Calculated properties

amorphous hydrogenated silicon carbide (a-SiC:H) containing 42 at.% hydrogen (Si40C44H60 model), reaction Si-Si + CH3OH → Si-OCH3 + H-Si of one molecule with one Si-Si bond, d(Si–Si) = 2.39 Å, site selected for a low-lying TS, attacked Si (2 C + 2 Si), leaving Si (1 H + 2 C + 1 Si, at 98°, 116° and 116° to the bond)
functional: r2SCAN+rVV10
remark: not checked against measurements; the glass is a bond-switching model
energy of the unreacted molecule adjacent to the bond vs. the isolated molecule and guest-free glass: 0.17 eV

amorphous GeSe2, reaction Se-Se + HBr → Se-Br + H-Se of one molecule with one Se-Se bond, at one 2.41 Å bond picked for a low transition state, with the attacked Se bonded to 1 Ge and 1 Se, and the leaving Se to 1 Ge and 1 Se at an angle of 86° to the bond
functional: r2SCAN+rVV10
remark: not checked against measurements; a learned potential made the glass
energy of the unreacted molecule adjacent to the bond vs. the isolated molecule and guest-free glass: -0.31 eV